Q: What does r2SCAN give for an O atom (neighbours Ga at 1.97 Å (which has 5 O), Zn at 2.01 Å (4 O), In at 2.19 Å (4 O), In at 2.27 Å (4 O); 2.77 Å from the defect) at an O vacancy with one H 3.5 Å away (charge 0; as H on metal; the missing O was bonded to 3 In; the metals nearest to the vacant site are In at 2.0 Å, In at 2.3 Å, In at 2.5 Å, In at 2.8 Å and Zn at 3.4 Å) in amorphous In-Ga-Zn oxide (In:Ga:Zn = 5:1:6) (remark: not checked against measurements; a learned potential made the glass; it may ionize in a larger cell; this form is never the stable one in HSE06)?
A: The A_iso(¹⁷O) is -56.8 MHz, the principal ¹⁷O HFCC (smallest in magnitude) is -45.2 MHz, the ¹⁷O hyperfine tensor eigenvalue of second-largest magnitude is -45.7 MHz and the ¹⁷O HFC tensor principal value of greatest magnitude is -79.5 MHz.

Q: What does HSE06 on r2SCAN geometries give for an O atom (neighbours Zn at 1.92 Å (which has 4 O), In at 2.05 Å (5 O), In at 2.13 Å (6 O); 3.24 Å from the defect) at an O vacancy holding one H (charge 0; as H on metal; the missing O was bonded to 1 In, 1 Ga and 2 Zn; nearest metals Ga at 2.0 Å, In at 2.1 Å, Zn at 2.1 Å, Ga at 2.9 Å and Zn at 3.3 Å) in amorphous InGaZnO4 cooled from the melt at 3 K/ps (remark: not checked against measurements; a learned potential made the glass; this form is never the stable one in HSE06)?
A: The A_iso(¹⁷O) is -36.0 MHz, the principal ¹⁷O HFCC (smallest in magnitude) is -19.7 MHz, the ¹⁷O hyperfine tensor eigenvalue of second-largest magnitude is -20.3 MHz and the ¹⁷O HFC tensor principal value of greatest magnitude is -68.1 MHz.

Task: estimate the r2SCAN result for an O atom (neighbours Zn at 1.96 Å (which has 3 O), Zn at 2.05 Å (4 O), In at 2.19 Å (5 O), In at 2.26 Å (5 O); 2.94 Å from the defect) at an O vacancy holding one H (charge 0; as H on metal; the missing O was bonded to 1 Ga and 3 Zn; nearest metals Zn at 1.5 Å, Zn at 1.9 Å, Zn at 2.3 Å, Ga at 2.5 Å and In at 3.6 Å) in amorphous In-Ga-Zn-O (In:Ga:Zn = 1:3:6) (remark: not checked against measurements; a learned potential made the glass; it may ionize in a larger cell; this form is never the stable one in HSE06).
Answer: A_iso(¹⁷O) -42.8 MHz, principal ¹⁷O HFCC (smallest in magnitude) -35.0 MHz, ¹⁷O hyperfine tensor eigenvalue of second-largest magnitude -35.2 MHz and ¹⁷O HFC tensor principal value of greatest magnitude -58.2 MHz

Q: What does HSE06 on r2SCAN geometries give for an O atom (neighbours In at 2.06 Å (which has 6 O), In at 2.10 Å (5 O), In at 2.31 Å (6 O); 3.85 Å from the defect) at an O vacancy holding one H (charge 0; as H on metal; the missing O was bonded to 1 In and 2 Ga; nearest metals Ga at 1.8 Å, Ga at 1.9 Å, In at 2.5 Å, In at 3.3 Å and Ga at 3.4 Å) in a-In-Ga-O (cation ratio In:Ga = 1:2) (remark: not checked against measurements; a learned potential made the glass; this form is never the stable one in HSE06)?
A: The A_iso(¹⁷O) is -45.1 MHz, the principal ¹⁷O HFCC (smallest in magnitude) is -34.1 MHz, the ¹⁷O hyperfine tensor eigenvalue of second-largest magnitude is -34.3 MHz and the ¹⁷O HFC tensor principal value of greatest magnitude is -66.8 MHz.